Within r2SCAN, Au17Ba2 (#166) is found to have a V/N of 20.4 Å^3/atom. SnIr2Dy2(101) (#15) was studied in r2SCAN, where its surface energy per unit area equals 1.23 J/m^2. Hf24SnGe7O64 (P-42m) was studied in HSE06, where its computed E_g (with SOC) equals 6.15 eV. The (112) surface of Cu3AlSe4 (I-42m) was studied in r2SCAN+rVV10, where its surface energy per unit area equals 0.61 J/m^2. Within r2SCAN+rVV10, against HSE06's band edges, Co at the Sn position (Co_Sn) in 4H-tin disulfide is found to have a donor ionization energy of 1.24 eV, an acceptor energy level E_A measured from the top of the valence band of 0.91 eV, an ionisation energy of the defect's deepest level with respect to the closer band edge of 0.91 eV, a defect luminescence band maximum of 0.00 eV and a classical capture barrier of 0.00 eV. The (11-20) surface of Al2SbP (R3m) was studied in the study of adsorption in HSE06 (starting from r2SCAN+rVV10's structures), where its DFT-HSE06 adsorption energy of atomic oxygen equals -0.08 eV. Within r2SCAN+rVV10, ordered Sn0.75Ge0.25(101) (#115) is found to have a surface energy per unit area of 0.81 J/m^2. RbSnBr3 (Pnma) was studied in HSE06, where its computed lowest direct bandgap equals 3.43 eV. Within HSE06, schiavinatoite (NbBO4) is found to have a computed lowest direct bandgap of 4.31 eV. Within r2SCAN, Ca3Se2S (#71) is found to have an E_form of -2.36 eV/atom. Within r2SCAN, Hf2N (dihafnium nitride) (#58) is found to have a ΔE_F* (r2SCAN) of -3.605 eV. Within r2SCAN, Sn15Zn16RuAs24N8(110) (#1) (remark: perhaps lowered by a distortion) is found to have a surface energy per unit area of 0.75 J/m^2. SnBe15Se8S8 (#8) (treated as non-magnetic) was studied in r2SCANh, where its V/N equals 16.6 Å^3/atom. CuRb3Se2 (#167) was studied in r2SCAN+rVV10, where its V/N equals 37.2 Å^3/atom. Ir3YB2 (#191) was studied in r2SCAN, where its total magnetic moment per atom equals 0.00 μB/atom. Zn7Ca2(10-11) (#166) was studied in r2SCAN, where its surface energy per unit area equals 0.96 J/m^2. Within HSE06, NbCu2KSe4 (#40) is found to have a computed lowest direct bandgap of 2.25 eV. Within r2SCAN+rVV10, In3AsS3 (#8) is found to have a bulk modulus B of 32 GPa. Within r2SCAN, Ga3Co4Ge(2-1-13) (#146) is found to have a surface energy per unit area of 1.63 J/m^2. TcNb3(211) (#225) was studied in r2SCAN, where its work function φ equals 3.80 eV. Al2GeO5 (Cmcm) was studied in r2SCAN, where its V/N equals 9.8 Å^3/atom. Hf3Pb4TeO13 (#160) was studied in HSE06 (remark: without LO-TO splitting), where its highest-frequency Γ mode without LO–TO splitting equals 819 cm⁻¹. Within r2SCAN+rVV10, PbSb2O6-type calcium metaantimonate is found to have a calculated density of 5.29 g cm⁻³, a formation energy with respect to competing phases of -66 meV atom⁻¹ and a cohesive energy of the solid of 4.86 eV/atom. Within r2SCAN, Hf3GeN(130) (#63) is found to have a ΔE_F* (r2SCAN) of -2.876 eV. Within r2SCAN, cubic strontium magnesium tungstate is found to have a V/N of 12.4 Å^3/atom. TiO2(B) (C2/m) was studied in HSE06, where its computed lowest direct bandgap equals 4.60 eV. Experimentally, TiO2 (anatase, I41/amd) has a smallest direct gap of 3.5 eV. A neutral O-site vacancy (V_O) in Ta2Bi4O11 (#2) (in the oxygen-rich limit) was studied in r2SCAN, where its formation energy equals 3.32 eV. Within r2SCAN, InAgSc(0001) (#189) is found to have a surface energy per unit area of 1.25 J/m^2. K2NiF4-type rubidium tetrafluorozincate (#139) was studied in HSE06, where its computed bandgap equals 6.73 eV. Within r2SCAN+rVV10, W(N3)6 (tungsten hexaazide) (#147) is found to have a V/N of 14.2 Å^3/atom. Within r2SCAN, Mg16Co15PdGe16 (I-42m) is found to have a computed bandgap of 0.00 eV. 3R-niobium diselenide (#160) was studied in rev-vdW-DF2, where its elongation of the equilibrium crystal shape equals 1, its equilibrium crystal shape (ECS) flatness equals 3.88, its relative area of the most exposed facet family in the Wulff construction equals 52 %, its Wulff-shape surface energy Σγ_hkl A_hkl/ΣA_hkl equals 0.44 J/m^2, its formation energy ΔE_f for a 5 nm crystallite equals -0.766 eV/atom and its sphericity of the equilibrium crystal shape equals 0.69.